Q: What does r2SCAN give for Ag1 Au1 C2 Ir2 Lu4 [I4/mmm, #139] (+1.12% [100]/[001] shear strain)?
A: The lowest optical phonon at the zone centre (negative if imaginary) is -27.66 cm⁻¹.